SrCaCu₂O₄ in P4/mmm; PW91; theoretical energy gap 0.00 eV